Computed values

At the DFT-r2SCAN level, Mn1 Se4 Zn3 (space group P-43m) (calculated at 300 K) shows a 50% quantile of the κL-weighted phonon frequency distribution for a 100 nm grain size of 42 1/cm and a 90% quantile of the κL-weighted phonon frequency distribution for a 100 nm grain size of 103 1/cm.
According to DFT-r2SCAN, Cu1 In1 O8 W2 (space group C2/c) (calculated at 600 K) has a 50% quantile of the κL-weighted phonon frequency distribution for a 100 nm grain size of 61 1/cm and a 90% quantile of the κL-weighted phonon frequency distribution for a 100 nm grain size of 400 1/cm.
According to DFT-r2SCAN, cesium closo-dodecaborate (space group Fm-3) (calculated at 300 K) has a 50% quantile of the κL-weighted phonon frequency distribution for a 100 nm grain size of 27 1/cm and a 90% quantile of the κL-weighted phonon frequency distribution for a 100 nm grain size of 52 1/cm.
According to r2SCAN+rVV10, P2 S6 U1 (space group P4_2/m) (calculated at 600 K) has a 50% quantile of the κL-weighted phonon frequency distribution for a 100 nm grain size of 33 1/cm and a 90% quantile of the κL-weighted phonon frequency distribution for a 100 nm grain size of 85 1/cm.
According to DFT-r2SCAN, PbCl2-type thorium(IV) sulfide (space group Pnma) (calculated at 600 K) has a 50% quantile of the κL-weighted phonon frequency distribution for a 100 nm grain size of 51 1/cm and a 90% quantile of the κL-weighted phonon frequency distribution for a 100 nm grain size of 217 1/cm.
At the DFT-r2SCAN level, Al1 Cu2 In1 S4 (space group I-42m) (calculated at 300 K) shows a 50% quantile of the κL-weighted phonon frequency distribution for a 100 nm grain size of 49 1/cm and a 90% quantile of the κL-weighted phonon frequency distribution for a 100 nm grain size of 91 1/cm.
At the r2SCAN+rVV10 level, Mo3 S6 Se2 W1 (space group P-6m2) (calculated at 600 K) shows a 50% quantile of the κL-weighted phonon frequency distribution for a 100 nm grain size of 113 1/cm and a 90% quantile of the κL-weighted phonon frequency distribution for a 100 nm grain size of 168 1/cm.
According to DFT-r2SCAN, Ge2 Na2 O7 Zr1 (space group P-1) (calculated at 300 K) has a 50% quantile of the κL-weighted phonon frequency distribution for a 100 nm grain size of 71 1/cm and a 90% quantile of the κL-weighted phonon frequency distribution for a 100 nm grain size of 313 1/cm.